Within r2SCAN, the (100) surface of LaSF (P4/nmm) (ending in LaSF over LaSF) is found to have an outward relaxation of surface La atoms relative to the slab center of -0.07 Å, an outward relaxation of surface S atoms relative to the slab center of -0.04 Å and an outward relaxation of surface F atoms relative to the slab center of 0.95 Å.